* zinc-blende GaP (F-43m), Si on Ga's site next to Te on P's site, charge 0, C3v symmetry, local vibrational mode: the highest of 3, 2-fold degenerate: r2SCAN meta-GGA change in harmonic wavenumber when the defect's silicon-28 atom is replaced by silicon-30 -7.4 cm⁻¹
* C (carbon) (Fd3̄m), complex of an As substitutional and interstitial C, charge -1, Cs symmetry, local vibrational mode: the 2nd highest of 5 found about its light atoms: r2SCAN meta-GGA (remark: the defect has a further local mode, which wasn't calculated) change in harmonic wavenumber when the defect's carbon-12 atom is replaced by carbon-13 -38.4 cm⁻¹
* beta-gallium(III) oxide (C2/m), complex of Be substituting for Ga and C substituting for O, charge +1, at a 4-fold site of Ga, 4-fold site of Ga and a 3-fold site of O, C1 symmetry, local vibrational mode: the 2nd highest of 3, shared by the defect's Be and C: r2SCAN meta-GGA (remark: its lab check passed, but had no case like this) change in harmonic wavenumber when the defect's carbon-12 atom is replaced by carbon-13 -6.4 cm⁻¹, ¹⁶O → ¹⁸O isotope shift of the harmonic frequency for an O atom 1.51 Å from the defect Be atom -8.0 cm⁻¹
* wurtzite GaN (P63mc), B on Ga's site next to interstitial N, charge -1, Cs symmetry, local vibrational mode: the 2nd highest of 10, shared by the defect's N and B: r2SCAN meta-GGA harmonic vibrational frequency shift on substituting ¹⁰B for the defect's ¹¹B 9.2 cm⁻¹, ν_harm(¹⁵N) − ν_harm(¹⁴N) for isotopic substitution of the defect N -10.1 cm⁻¹, change in harmonic vibrational wavenumber when one ¹⁴N lying 1.48 Å from the defect's nitrogen is replaced by ¹⁵N -8.4 cm⁻¹
* wurtzite zinc oxide, complex of Li substituting for Zn and Si substituting for Zn, charge +1, Cs symmetry, local vibrational mode: the 8th highest of 8 found about its light atoms, in a phonon gap: r2SCAN meta-GGA (remark: its lab check passed, but had no case like this; further local modes may be missing) change in harmonic wavenumber when the defect's silicon-28 atom is replaced by silicon-30 -0.2 cm⁻¹, Δω_harm (⁷Li → ⁶Li at the defect) 1.4 cm⁻¹
* zinc-blende SiGe (F-43m), B on Ge's site next to a vacancy of Si, an ordered alloy, charge +1, C3v symmetry, local vibrational mode: the 3rd highest of 4, in a phonon gap: r2SCAN meta-GGA (remark: its lab check passed, but had no case like this) harmonic vibrational frequency shift on substituting ¹⁰B for the defect's ¹¹B 4.2 cm⁻¹
* sapphire (aluminum oxide), complex of Si substituting for Al and Si substituting for Al, charge -2, C3 symmetry, local vibrational mode: the highest of 2, 2-fold degenerate: r2SCAN meta-GGA (remark: its lab check passed, but had no case like this) change in harmonic wavenumber when the defect's silicon-28 atom is replaced by silicon-30 -11.5 cm⁻¹
* 4H-silicon carbide (P6₃mc), complex of Be substituting for Si and interstitial O, 4H polytype, charge -1, Cs symmetry, local vibrational mode: the 2nd highest of 4, mostly of atoms other than the defect's O and Be: r2SCAN meta-GGA Δν_harm (¹²C→¹³C, one C at 1.36 Å from defect O) -30.8 cm⁻¹
* zincblende gallium arsenide (F4̄3m), complex of N substituting for As and interstitial H, charge 0, C3v symmetry, local vibrational mode: the 4th highest of 4: r2SCAN meta-GGA H→D isotope shift of the defect's harmonic vibrational frequency -11.6 cm⁻¹, harmonic H/D frequency ratio with the defect's H replaced by D 1.030, ν_harm(¹⁵N) − ν_harm(¹⁴N) for isotopic substitution of the defect N -11.4 cm⁻¹
* germanium-I, complex of a N substitutional and a Si substitutional, at the measured lattice, charge -1, Cs symmetry, local vibrational mode: the 2nd highest of 5: r2SCAN meta-GGA change in harmonic wavenumber when the defect's silicon-28 atom is replaced by silicon-30 -1.1 cm⁻¹, ν_harm(¹⁵N) − ν_harm(¹⁴N) for isotopic substitution of the defect N -14.8 cm⁻¹
* zincblende aluminum arsenide, complex of C substituting for As and Te substituting for As, charge 0, Cs symmetry, local vibrational mode: the 2nd highest of 13 found about its light atoms: r2SCAN meta-GGA (remark: further local modes may be missing) change in harmonic wavenumber when the defect's carbon-12 atom is replaced by carbon-13 -19.8 cm⁻¹
* hexagonal La2O3 (P-3m1), N on O's site next to Si on La's site, charge +3, at a 4-fold site of O, C1 symmetry, local vibrational mode: the 3rd highest of 5, mainly a stretch of O-Si: r2SCAN meta-GGA (remark: its lab check passed, but had no case like this) change in harmonic wavenumber when the defect's silicon-28 atom is replaced by silicon-30 -9.6 cm⁻¹, ¹⁶O → ¹⁸O isotope shift of the harmonic frequency for an O atom 1.65 Å from the defect Si atom -34.7 cm⁻¹
* monoclinic zirconium dioxide, complex of Ga substituting for Zr and Si substituting for Zr, charge -1, C1 symmetry, local vibrational mode: the highest of 3: r2SCAN meta-GGA (remark: its lab check passed, but had no case like this) change in harmonic wavenumber when the defect's silicon-28 atom is replaced by silicon-30 -10.3 cm⁻¹
* zincblende zinc sulphide, complex of the S vacancy and interstitial H, charge +1, C2v symmetry, local vibrational mode: the 3rd highest of 3, a bend or wag of H across its bonds to Zn and Zn: r2SCAN meta-GGA H→D isotope shift of the defect's harmonic vibrational frequency -177.4 cm⁻¹, harmonic H/D frequency ratio with the defect's H replaced by D 1.395
* gallium antimonide-I, complex of Si substituting for Sb and the Sb vacancy, charge +2, Cs symmetry, local vibrational mode: the 2nd highest of 3: r2SCAN meta-GGA change in harmonic wavenumber when the defect's silicon-28 atom is replaced by silicon-30 -9.9 cm⁻¹
* ordered Hf₀.₅Zr₀.₅O₂ (Pc), complex of Al substituting for Hf and N substituting for O, polar orthorhombic phase, Hf and Zr in alternate (001) planes, charge +3, at a 3-fold site of O, C1 symmetry, local vibrational mode: the 2nd highest of 2, an asymmetric O-N-O stretch: r2SCAN meta-GGA (remark: its lab check passed, but had no case like this) ν_harm(¹⁵N) − ν_harm(¹⁴N) for isotopic substitution of the defect N -18.9 cm⁻¹
* B1 magnesium oxide, complex of B substituting for Mg and the Mg vacancy, charge -1, Cs symmetry, local vibrational mode: the 2nd highest of 4: r2SCAN meta-GGA (remark: its lab check passed, but had no case like this) harmonic vibrational frequency shift on substituting ¹⁰B for the defect's ¹¹B 33.4 cm⁻¹
* cubic yttria (Ia3̄), Si substituting for Y, charge +2, C1 but nearly C2 symmetry, local vibrational mode: the highest of 4, mainly a stretch of O-Si: r2SCAN meta-GGA (remark: its lab check passed, but had no case like this) change in harmonic wavenumber when the defect's silicon-28 atom is replaced by silicon-30 -10.7 cm⁻¹, ¹⁶O → ¹⁸O isotope shift of the harmonic frequency for an O atom 1.68 Å from the defect Si atom -14.2 cm⁻¹
* cubic indium phosphide (F4̄3m), complex of N substituting for P and O substituting for P, charge +1, Cs symmetry, local vibrational mode: the 6th highest of 6, in a phonon gap: r2SCAN meta-GGA (remark: its lab check passed, but had no case like this; the structure may be metastable in r2SCAN) harmonic wavenumber shift Δν on substituting ¹⁸O for ¹⁶O at the defect's oxygen site -9.9 cm⁻¹
* cubic boron arsenide, complex of C substituting for As and the B vacancy, charge 0, C3v symmetry, local vibrational mode: the 4th highest of 5, in a phonon gap: r2SCAN meta-GGA (remark: its lab check passed, but had no case like this; a nearby empty level may soften the modes too much; another spin is lower in r2SCAN) change in harmonic wavenumber when the defect's carbon-12 atom is replaced by carbon-13 -8.9 cm⁻¹
* CuAu-I ordered In₀.₅Ga₀.₅As, complex of C substituting for As and interstitial H, In and Ga in alternate (001) planes (the real alloy is mostly random), charge 0, Cs symmetry, local vibrational mode: the 5th highest of 6: r2SCAN meta-GGA (remark: the structure may be metastable in r2SCAN) H→D isotope shift of the defect's harmonic vibrational frequency -66.7 cm⁻¹, harmonic H/D frequency ratio with the defect's H replaced by D 1.147, change in harmonic wavenumber when the defect's carbon-12 atom is replaced by carbon-13 -16.4 cm⁻¹
* 2H-molybdenum disulphide, complex of N substituting for S and N substituting for S, 2H polytype, at the measured lattice, charge 0, D3h symmetry, local vibrational mode: the highest of 4, mainly a stretch of N-N: r2SCAN meta-GGA (remark: the structure may be metastable in r2SCAN) ¹⁴N → ¹⁵N isotope shift of the harmonic frequency with both defect N atoms substituted -24.6 cm⁻¹
* InGaZnO₄ (IGZO) (P2/m), complex of Al substituting for Ga and interstitial O, Ga and Zn ordered in rows, charge -2, C1 symmetry, local vibrational mode: the highest of 3 found about its light atoms: r2SCAN meta-GGA (remark: its lab check passed, but had no case like this; the structure may be metastable in r2SCAN) harmonic wavenumber shift Δν on substituting ¹⁸O for ¹⁶O at the defect's oxygen site -2.1 cm⁻¹, ¹⁶O → ¹⁸O isotope shift of the harmonic frequency for an O atom 1.75 Å from the defect Al atom -27.2 cm⁻¹
* cubic zinc selenide, complex of Li substituting for Zn and the Zn vacancy, charge -1, Cs symmetry, local vibrational mode: the highest of 2: r2SCAN meta-GGA Δω_harm (⁷Li → ⁶Li at the defect) 31.5 cm⁻¹
* rutile GeO2 (P42/mnm), N on O's site next to a vacancy of O, charge -1, C1 symmetry, local vibrational mode: the only one: r2SCAN meta-GGA (remark: its lab check passed, but had no case like this) ν_harm(¹⁵N) − ν_harm(¹⁴N) for isotopic substitution of the defect N -26.5 cm⁻¹, harmonic isotopic shift on replacing a nearby ¹⁶O with ¹⁸O -4.7 cm⁻¹
* bixbyite In2O3 (Ia-3), interstitial F, charge 0, C1 symmetry, local vibrational mode: the highest of 2, mostly of atoms other than the defect's F: r2SCAN meta-GGA (remark: its lab check passed, but had no case like this) ¹⁶O → ¹⁸O isotope shift of the harmonic frequency for an O atom 2.47 Å from the defect F atom -21.5 cm⁻¹